DFT results

[r2SCAN+rVV10] PtIr3 (R-3m, rhombohedral), (11-20) surface plane, 4.1 Å thick layer (remark: doubtful: it includes the strain energy of another functional's geometry): specific surface energy = 3.26 J m⁻²
[DFT (r2SCAN)] Sn2Si4C3Ge3 (P1, triclinic): average DOS within approximately ±0.4 eV of the Fermi level = 0.178 states/eV per atom
[PET-MAD-S 1.6 (machine-learned potential)] W3VCN3 (P3m1, trigonal), (11-20) surface plane, 4.3 Å thick layer: specific surface energy = 2.92 J m⁻²
[DFT (r2SCAN)] NiFeHf4As2 (Pm, monoclinic): average DOS within approximately ±0.4 eV of the Fermi level = 0.624 states/eV per atom
[r2SCAN+SOC] Cu2Ir7La3 (C2/m, monoclinic), neutral Cu on the La site (20-fold site), 36-atom host supercell, chemical potentials taken from the elemental phases (remark: doubtful: it includes the strain energy of another functional's geometry): defect formation energy = 5.10 eV
[DFT (r2SCAN)] Co4HfGe6 (I-42m, tetragonal), Sb on the Ge site (site 1 of 2), 1/18 substitution: substitutional energy = 1.03 eV
[DFT (r2SCAN)] SnCd4Se5 (I4/mmm, tetragonal): length of lattice vector a = 4.072 Å, lattice parameter c = 28.66 Å, ρ = 6.731 g/cm^3, ⟨dNN⟩ = 2.828 Å, minimum distance between any two atoms = 2.808 Å
[DFT (r2SCAN)] Pd7Pt2 (P-31m, trigonal), (11-20) surface plane, 9.5 Å thick layer: average DOS within approximately ±0.2 eV of the Fermi level = 1.858 states/eV per atom
[BLYP] MgCaGe (P31m, trigonal), neutral vacancy on the Ge sublattice (next to 3 Ca and 6 Mg), 27-atom host supercell, chemical potentials taken from the elemental phases (remark: doubtful: it includes the strain energy of another functional's geometry): defect formation energy = 2.69 eV
[HSE12s] PdLa3, (100) slab, roughly 7 angstroms thick: average DOS within approximately ±0.2 eV of the Fermi level = 1.077 states/eV per atom
[mBEEF] Al3Ru2 (I4/mmm, tetragonal), Co on the Ru site, 1/10 substitution (remark: doubtful: it includes the strain energy of another functional's geometry): substitutional energy = 0.63 eV
[RS-DDH] MgCd7Te8 (Fmm2), neutral Te vacancy (site 1 of 4), 32-atom cell: calculated widest band gap in the vicinity of the Fermi level = 1.855 eV, calculated electronic gap between occupied and empty levels = 1.855 eV
[DFT (PBEsol)] Tl3Cs2Cl5 (C2/m, monoclinic): Voigt–Reuss–Hill shear modulus = 3.80 GPa, VRH Young's modulus = 10.57 GPa, ν_VRH = 0.392, longitudinal sound velocity vl (polycrystalline) = 2.081 km/s, S-wave velocity of the polycrystalline material = 0.878 km/s
[MS0] PdAgO2 (C2/m), (100) surface, 11.5 Å film: IP = 4.29 eV
[v2-sregTM] CuKSi2 (P4/mmm, tetragonal): hole effective mass mh* harmonically averaged over directions = 0.642 m_e
[DFT (PBEsol)] Sr4N2BrI (R-3m), C substituting for N, 1 in 8 (remark: doubtful: differences from other cells or methods may come from unequal k-meshes, smearings or other settings): largest atomic spin magnetic moment = 0.612 μB
[r2SCAN+SOC] Ag3GeS4 (I-42m, tetragonal), neutral He interstitial defect, 32-site supercell: average DOS within approximately ±0.4 eV of the Fermi level = 0.514 states/eV per atom
[DFT (PBEsol)] ordered PtS1.5Se0.5, Te on the S site (site 1 of 3) in a sheet, doped with 16.7% tellurium (remark: doubtful): IP = 5.49 eV
[PBEsol+DMFT] CoTi (Pm-3m, cubic): largest local d moment surviving at long times in the paramagnet = 0.431 μB, instantaneous d-shell moment (maximum over sites) = 1.626 μB
[r2SCAN+SOC] L12 TaCo3 (Pm-3m), Ga substituting for Ta, 1 in 8: average DOS within approximately ±0.4 eV of the Fermi level = 0.911 states/eV per atom
[hybrid DFT (HSE06)] ordered Sr1.5Ca0.5CuSb (P-4m2, tetragonal) (remark: doubtful): effective mass of electrons = 0.18 m_e
[DFT (r2SCAN)] Ga4ZnCu3Ca2 (P-4m2, tetragonal), neutral Zn on the Ga site (site 1 of 3), 30-site supercell: average DOS within approximately ±0.4 eV of the Fermi level = 0.388 states/eV per atom
[hybrid DFT (HSE06)] Al3GaN3Sb (P3m1, trigonal), freestanding sheet, 1-layer: calculated band gap = 0.00 eV
[DFT (PBEsol)] InGa5Al2N8 (C222), neutral Ga vacancy (site 2 of 3), 32-atom cell: cell spin magnetic moment = 3 μB, largest atomic spin magnetic moment = 0.491 μB